Calculated properties

crystal, space group, system, theory, remark, result, experiment
AlBAs2, R3m, "(11-20) surface, 7.3 Å film", HSE06, doubtful: it includes the strain energy of another functional's geometry, E_surf 0.6 J/m^2, -
Sc2FeAl4Si2, "I4/mmm, No. 139", "neutral Ar interstitial (Ar_{i}), relative to the pure elements, supercell of 36 atoms", r²SCAN+rVV10, -, formation energy 6.5 eV, -
Magnéli phase Ti5O9, -, -, r²SCAN, -, enthalpy of formation -3.3 eV atom⁻¹, "formation enthalpy -4319.5 kJ/mol, or -3.1978 eV/atom (298 K)"
Na4CdAs2, R-3m, "(11-20) surface, 7.7 Å film", HSE06, -, calculated min. direct gap 0.777 eV, -
LaNiRhSn2, "P4/nmm, No. 129", "(100) slab, d_slab = 8.8 Å", r²SCAN, -, DOS within ~0.2 eV of EF 0.703 states/eV per atom, -
In4Ga2As3Sb3, "Pm, No. 6", "neutral antisite Ga on the Sb sublattice (Ga_{Sb}) (next to 4 In), simulation box of 24 atoms", HSE06, -, DOS within ~0.4 eV of EF 0.126 states/eV per atom, -
MgHgTe2, "P3m1, No. 156", -, SCAN, doubtful: it includes the strain energy of another functional's geometry, enthalpy of formation -0.6 eV atom⁻¹, -
MoPt2Ge3, "Pmc21, No. 26", "(110) slab, d_slab = 10.1 Å", r²SCAN, -, DOS within ~0.2 eV of EF 0.400 states/eV per atom, -
AgCoF4, Cmmm, "Sn substituting for Co, 1 in 4", r²SCAN, not the ground state, length of lattice vector a 7.355 angstrom; b lattice parameter 7.490 angstrom; c 3.161 angstrom; ⟨d⟩ from the doped site to its 6 NNs 1.983 angstrom; relative change in volume per atom 5.658 %, -
Hf3PtAl3Ge2, "P31m, No. 157", "neutral antisite Pt on the Hf sublattice (Pt_{Hf}), relative to the pure elements, supercell of 27 atoms", SG4, doubtful: it includes the strain energy of another functional's geometry, formation energy 1.0 eV, -
Hg3Zn3S4Se2, Cm, "neutral Zn interstitial, 36-atom cell, from the pure elements", MACE-MPA-0 (machine-learned potential), doubtful: a label or description may not fit the structure that was computed, formation energy 0.7 eV, -
Ti4Rh5Cu, P4/mmm, "neutral Cu vacancy, 40-atom cell", BEEF-vdW, -, DOS within ~0.4 eV of EF 0.929 states/eV per atom, -
Cs6AgAuO2, "P-6m2, No. 187", -, evGW@r²SCAN, -, calculated band gap 2.6 eV, -
Ga4N2PAs, "Pm, No. 6", "Zn replacing Ga (Zn_{Ga}) (site 1 of 4), 1 out of 16", HSE06, doubtful: it includes the strain energy of another functional's geometry, ΔE_sub 0.6 eV, -
PtNiZn3, "C2/c, No. 15", "(001) slab, d_slab = 8.6 Å", HSE12, -, electron work function 4.8 eV, -
CsZnAs, P-6m2, "(11-20) surface, 4.2 Å film", r²SCAN, -, E_surf 0.3 J/m^2, -